DFT results

## B1 ScN
MACE-MPA-0 (machine-learned potential) results
isotropic shear modulus μ (Hill approximation): 163.7 GPa
Hill Young's modulus E<sub>H</sub>: 381.8 GPa
elastic modulus C<sub>11</sub>: 384.1 GPa
elastic modulus C<sub>12</sub>: 94.14 GPa
elastic modulus C<sub>44</sub>: 177.4 GPa
Poisson's ratio ν<sub>H</sub> in the Hill approximation: 0.167

## AgGaAsBr (010) [No. 9], 12.5 Å thick film
optB88-vdW results
remark: doubtful: it includes the strain energy of another functional's geometry
E<sub>surf</sub>: 0.28 J/m^2

## zinc-blende AlP, neutral Al-site vacancy, supercell of 54 atoms
GGA-PBE results
remark: doubtful: the moment doesn't fit the electron count, so bands are partly filled on this k-mesh
total spin moment m<sub>s</sub> of the cell: 1.25 Bohr magnetons
largest single-site spin moment (m<sub>max</sub>): 0.098 Bohr magnetons

## monoclinic ZrO<sub>2</sub> (010) [No. 14], 10.5 Å thick film
PBE0@PBE results
E<sub>vac</sub> − E<sub>VBM</sub>: 5.22 eV